First-principles data

Rb3PdF5 (P4/mbm), Br substituting for F (next to 4 Rb), 1 in 20; LDA (remark: doubtful: it includes the strain energy of another functional's geometry); energy of substitution: 2.35 eV
tetragonal AuScBa (No. 129), Hf at the Sc position (HfSc), 1 of 8 replaced; PET-OMat-S (machine-learned potential); energy of substitution: 0.61 eV
cubic AlLa3O (No. 221), S at the O position (SO), 1 of 8 replaced; r2SCAN+D3(BJ) (remark: doubtful); energy of substitution: 3.30 eV
tetragonal ZnCu2Zr2 (No. 127), Li at the Zn position (LiZn), 1 of 6 replaced; GGA-PBEsol; energy of substitution: 1.03 eV
Y2ScAlN4 (C2/m), Sr substituting for Y, 1 in 8; r²SCAN (remark: doubtful); energy of substitution: 3.82 eV
rhombohedral Bi6In8Mg (No. 148), Pb at the Bi position (PbBi), 1 of 12 replaced; BEEF-vdW; energy of substitution: 0.18 eV
Ga2Te5 (I4/m), Ta substituting for Te (3-fold site), 1 in 20; HSE (remark: doubtful: it includes the strain energy of another functional's geometry); energy of substitution: 3.45 eV
hexagonal CoMn3 (No. 194), Mo at the Mn position (MoMn), 1 of 18 replaced; r²SCAN; energy of substitution: 0.27 eV
beta-CuCNS (No. 186), Si at the N position (SiN), 1 of 8 replaced; GGA-PBEsol; energy of substitution: 3.50 eV
trigonal Pd8Ca3Ba (No. 156), La at the Ca position (LaCa) (next to 4 Ca and 12 Pd), 1 of 9 replaced; r2SCAN+SOC; energy of substitution: -0.45 eV
hexagonal AuTi4C2As (No. 187), Li at the Au position (LiAu), 1 of 4 replaced; r2SCAN+SOC; energy of substitution: 1.07 eV
monoclinic ZrRb2Cl2I4 (No. 12), Hf at the Zr position (HfZr), 1 of 4 replaced; r2SCAN+D3(BJ) (remark: doubtful: it includes the strain energy of another functional's geometry); energy of substitution: 0.09 eV
orthorhombic RhMg2Sr (No. 63), In at the Mg position (InMg), 1 of 16 replaced; SG4 (remark: doubtful: it includes the strain energy of another functional's geometry); energy of substitution: -0.53 eV
chalcopyrite InCuSe2, Sb at the In position (SbIn), 1 of 8 replaced; HSE (remark: doubtful: it includes the strain energy of another functional's geometry); energy of substitution: 2.19 eV
trigonal Ge3Si3N8 (No. 143), Al at the Ge position (AlGe) (site 1 of 2), 1 of 6 replaced; r²SCAN; energy of substitution: -1.05 eV
GaP, B at the Ga position (BGa), 1 of 27 replaced; r2SCAN+rVV10; energy of substitution: 1.33 eV
cubic RuO2 (No. 205), Ag at the Ru position (AgRu), 1 of 8 replaced; LDA (remark: doubtful: it includes the strain energy of another functional's geometry); energy of substitution: 3.12 eV
stannite-type ZnCu2GeTe4, Sn at the Zn position (SnZn), 1 of 4 replaced; r2SCAN-L (remark: doubtful: it includes the strain energy of another functional's geometry); energy of substitution: 1.35 eV
monoclinic AlGaSc2N4 (No. 6), Cd at the Ga position (CdGa), 1 of 4 replaced; r2SCAN+rVV10 (remark: doubtful: it includes the strain energy of another functional's geometry); energy of substitution: 3.48 eV
Ca3Cu2Ni2As4 (P-3m1), Ti substituting for Ca (next to 6 As and 6 Cu), 1 in 9; GGA-PBEsol; energy of substitution: 1.96 eV
Pd (Fm-3m), Li substituting for Pd, 1 in 27; r²SCAN; energy of substitution: -1.16 eV
trigonal GaBiTeO6 (No. 149), Zn at the Ga position (ZnGa), 1 of 6 replaced; PET-MAD-S 1.6 (machine-learned potential); energy of substitution: 2.23 eV
tetragonal Cr5Nb3N4 (No. 99), Fe at the Cr position (FeCr) (site 2 of 5), 1 of 20 replaced; BEEF-vdW (remark: doubtful: it includes the strain energy of another functional's geometry); energy of substitution: 0.53 eV
hcp Ag, substitutional Nb (NbAg), 1 of 36 replaced; GGA-PBEsol; energy of substitution: 1.68 eV